With r2SCAN, we obtain for sodium at the titanium position in tetragonal BaTiO3 (remark: the perfect host is probably unstable at 0 K) a distance from the Na atom to its nearest neighbour, O (charge +1) of 2.17 Å and a displacement of the Na atom from the lattice site (charge +1) of 0.10 Å.

Calculations on In diffusion along the Σ11 (113)[1-10] symmetric tilt grain boundary in fcc Rh with r2SCAN (remark: this method missed its lab check) yield a segregation energy from its most stable site in bulk Rh (negative if bound) of -0.35 eV.

Calculations on the reaction MoH2Cp2* → MoH2(Cp)* + (Cp)* on Si-terminated tetragonal MoSi2(112) precovered with 7.3 H per nm² (A = 1.65 nm²) with harmonic transition-state theory on r2SCAN+rVV10//rev-vdW-DF2 (remark: the same calculation in rev-vdW-DF2 missed its lab check on clean surfaces' barriers; the surface itself rearranges; the layer rearranges into a higher form than its reference, and a lower one may exist; DFT didn't follow the whole path; may be too fast, as any rise to the separated fragments isn't counted) yield a log10 of the forward rate constant in s⁻¹ (200 °C) of -11.3, a log10 of the forward rate constant in s⁻¹ (300 °C) of -7.2, a log10 of the forward rate constant in s⁻¹ (400 °C) of -4.3 and a log10 of the reaction probability per collision from the gas (300 °C, if the layer doesn't block it) of -11.3.

Calculations on the complex formed by a hydrogen interstitial defect and niobium at the zirconium position in monoclinic ZrO2 (charge +1, spin 1/2, about C1 symmetry, nucleus: Zr with 7 O at 2.05 to 2.26 Å, 3.54 Å from the atom with the most spin) with HSE06 (remark: hardly checked against measurements for such a metal; the isotropic part is numerically unsure by about 3 MHz; the isotropic part lacks core polarization) yield an isotropic ⁹¹Zr hyperfine coupling a of -6.85 MHz.